First-principles data

We ran r2SCAN+rVV10//rev-vdW-DF2 on MoO<sub>2</sub>Br<sub>2</sub> on C<sub>2</sub>H<sub>5</sub>-precovered Mo(110) (3.6 C<sub>2</sub>H<sub>5</sub>/nm²) (A = 1.12 nm²) (remark: the same calculation in rev-vdW-DF2 missed its lab check on clean surfaces; the layer rearranges into a higher form than its reference, and a lower one may exist; it may split as it lands) and found that its ΔE<sub>ads</sub> relative to the clean surface (positive = weaker adsorption) is 1.01 eV. We ran optB88-vdW//rev-vdW-DF2 on atomic O adsorbed on Ru(0001) precovered with 1.3 PhEt per nm² (1.59 nm² cell, PhEt: ethylbenzene) (remark: the same calculation in rev-vdW-DF2 missed its lab check on clean surfaces; the clean surface's cell may differ in width) and found that its ΔE<sub>ads</sub> relative to the clean surface (positive = weaker adsorption) is -0.03 eV.